{"compound": "MgZr2Pt", "space_group": "#99", "method": "EAM (force field)", "elastic constant C44 [GPa]": 64.35, "Poisson's ratio (Hill average)": 0.407, "longitudinal speed of sound in a polycrystal [km/s]": 4.134, "transverse speed of sound in a polycrystal [km/s]": 1.635, "elastic Debye temperature [K]": 200.9}
{"compound": "La3Rh18Ga2Si10", "space_group": "C2", "system": "far pair", "method": "r²SCAN+rVV10", "density of states within about 0.4 eV of the Fermi level [states/eV per atom]": 0.365}
{"compound": "Au3Sb2", "space_group": "#166", "system": "(11-20) surface plane, 4.0 Å film", "method": "HSE06", "remark": "doubtful: it includes the strain energy of another functional's geometry", "surface energy [J/m2]": 0.6}
{"compound": "Bi4Si3O12", "space_group": "I-43d", "method": "HSE06", "formation energy [eV/atom]": -2.0}
{"compound": "MgCd3Te2Se2", "space_group": "#35", "method": "MACE-MPA-0+D3(BJ) (machine-learned potential)", "volume [Å³/atom]": 31}
{"compound": "YFeC", "space_group": "#131", "system": "substitutional lutetium impurity at the yttrium site (LuY), 1 in 8", "method": "HISS", "density of states within about 0.4 eV of the Fermi level [states/eV per atom]": 0.215, "spin polarisation near the Fermi level [%]": 20.89, "net spin moment of the cell [μB]": 23.04, "largest spin moment on one atom [μB]": 2.740}
{"compound": "quaternary Heusler CrFeCoGe", "space_group": "F-43m", "system": "(110) surface, 4.0 Å film", "method": "r2SCAN", "remark": "doubtful: it includes the strain energy of another functional's geometry", "surface energy [J/m2]": 2.3}
{"compound": "Co4Pt3Pd", "space_group": "#123", "method": "PBEsol+DMFT", "largest lasting moment of a d shell in the paramagnet [μB]": 1.697, "largest instantaneous moment of a d shell [μB]": 1.928}
{"compound": "Mg5In6Al", "space_group": "#71", "method": "r2SCAN", "density of states within about 0.4 eV of the Fermi level [states/eV per atom]": 0.377}
{"compound": "Nb4CoAs", "space_group": "#124", "system": "(101) surface plane, 3.9 Å film", "method": "PBEsol", "density of states within about 0.2 eV of the Fermi level [states/eV per atom]": 1.006}
{"compound": "Ti5Mn4Cu", "space_group": "P4/mmm", "system": "(110) surface, 8.4 Å film", "method": "PBEsol", "surface energy [J/m2]": 2.6}
{"compound": "Mn2Ni3Si", "space_group": "#194", "method": "HSE06", "density of states within about 0.4 eV of the Fermi level [states/eV per atom]": 0.321, "spin polarisation near the Fermi level [%]": 4.13, "largest spin moment on one atom [μB]": 4.234}
{"compound": "manganese hexafluorotitanate", "space_group": "#225", "system": "(001) surface plane, 4.0 Å film", "method": "r²SCAN+rVV10", "surface energy [J/m2]": 0.4}
{"compound": "Zn8S6TeSe", "space_group": "#6", "method": "optB88-vdW", "remark": "doubtful: it includes the strain energy of another functional's geometry", "energy of mixing from Zn4S3Te and Zn4S3Se in the R3m structure [meV/atom]": 1.184}
{"compound": "CaAg2GeSi", "space_group": "#107", "system": "(100) surface plane, 6.4 Å film", "method": "LDA", "work function [eV]": 4.3}
{"compound": "ScTi3", "space_group": "#59", "system": "(001) surface plane, 10.4 Å film", "method": "r2SCAN", "surface energy [J/m2]": 1.7}
{"compound": "Ca3Cu2", "space_group": "#127", "system": "substitutional sodium impurity at the calcium site (NaCa) (6-fold site), 1 in 18", "method": "r2SCAN", "density of states within about 0.4 eV of the Fermi level [states/eV per atom]": 0.626}
{"compound": "Fe7Ni", "space_group": "#139", "system": "neutral nickel on the iron site (NiFe) (site 2 of 3), 32-atom cell", "method": "PBEsol", "density of states within about 0.4 eV of the Fermi level [states/eV per atom]": 1.091, "spin polarisation near the Fermi level [%]": -15.88, "net spin moment of the cell [μB]": 68.35, "largest spin moment on one atom [μB]": 2.571}
{"compound": "La4IrSe2S", "space_group": "#10", "system": "substitutional tellurium impurity at the selenium site (TeSe) (site 2 of 2), 1 in 8", "method": "HSE06", "density of states within about 0.4 eV of the Fermi level [states/eV per atom]": 0.483}
{"compound": "Cs3MnH5", "space_group": "I4/mcm", "method": "HISS", "calculated widest gap near the Fermi level [eV]": 3.764, "calculated gap between filled and empty levels [eV]": 3.764, "largest spin moment on one atom [μB]": 3.836}
{"compound": "Nb2Mo3Se10", "system": "sheet", "method": "PBEsol", "density of states within about 0.4 eV of the Fermi level [states/eV per atom]": 0.405}
{"compound": "RbAg3CdC6N6", "space_group": "#149", "method": "SCAN+rVV10", "calculated widest gap near the Fermi level [eV]": 2.868, "calculated gap between filled and empty levels [eV]": 2.868}
{"compound": "V3Au2", "space_group": "#139", "system": "neutral missing vanadium atom (Va_V) (8-fold site), 25-atom cell", "method": "r2SCAN", "density of states within about 0.4 eV of the Fermi level [states/eV per atom]": 0.828}
{"compound": "Ag3ZnIn3", "space_group": "#194", "system": "(0001) surface plane, 11.1 Å film", "method": "r²SCAN+D3(BJ)-ATM", "density of states within about 0.2 eV of the Fermi level [states/eV per atom]": 0.390}
{"compound": "Ti3MoPt", "space_group": "Cmcm", "method": "r²SCAN+rVV10+SOC", "density of states within about 0.2 eV of the Fermi level [states/eV per atom]": 0.704}
{"compound": "Hf4N", "space_group": "#65", "method": "HSE06", "calculated band gap [eV]": 0.0}
{"compound": "MgFe6P4", "space_group": "#187", "method": "LDA", "density of states within about 0.4 eV of the Fermi level [states/eV per atom]": 1.054}
{"compound": "Mn2Fe3Al4", "space_group": "#164", "system": "(10-10) surface plane, 7.1 Å film", "method": "r2SCAN", "calculated band gap [eV]": 0.0}
{"compound": "GaBN2", "space_group": "#38", "method": "rev-vdW-DF2", "remark": "doubtful: the cell and its end members may not have kept one structure", "energy of mixing from BN and GaN in the P-6m2 structure [meV/atom]": 182.8}
{"compound": "BaSrCa2Cu2N2", "space_group": "#38", "method": "vdW-DF3-opt1", "formation energy [eV/atom]": -0.6}
{"compound": "V2Ir3Al", "space_group": "#123", "system": "substitutional gallium impurity at the aluminum site (Ga_Al), 1 in 4", "method": "r²SCAN+SOC", "density of states within about 0.4 eV of the Fermi level [states/eV per atom]": 0.761}
{"compound": "In3SnBi", "space_group": "#2", "system": "substitutional lead impurity at the tin site (PbSn), 1 in 6", "method": "r2SCAN", "lattice constant a [Å]": 4.882, "lattice constant b [Å]": 5.013, "lattice constant c [Å]": 12.07, "mean distance from the doped site to its 12 nearest neighbours [Å]": 3.463, "change in volume per atom [%]": 0.506}